Simulation summary

## NiCu3 [Pm-3m]
r2SCAN results
√⟨u²⟩ per Cartesian component for Ni at 0 K: 0.041 Å
√⟨u²⟩ per Cartesian component for Cu at 0 K: 0.041 Å